Simulation summary

Task: estimate the HSE06 on r2SCAN geometries result for an In atom (bonded to 5 O and 1 H; to 6 O without the defect; 1.98 Å from the defect) at an O vacancy holding one H (charge +1; as H on metal; the missing O was bonded to 3 In and 1 Ga; nearest metals In at 2.2 Å, Ga at 2.3 Å, In at 2.3 Å, In at 2.7 Å and Ga at 3.6 Å) in InGaZnO4 in the amorphous phase (remark: such values missed their lab check, which had only other elements; a learned potential made the glass).
Answer: C_Q(¹¹⁵In) 203 MHz